DFT results

Task: estimate the TASK result for interstitial H near the interface of SiO2 on relaxed Si0.75Ge0.25(001) (5.8 Å from interface 2 in a-SiO2, bonded to 1 O for q = +1 and to 1 Si for q = -1) (remark: one site in one model; one charge is only metastable; its depth differs with its charge; the same calculation in HSE06 missed its lab check).
Answer: (0/-1) charge transition level above the VBM of Si0.75Ge0.25 -0.49 eV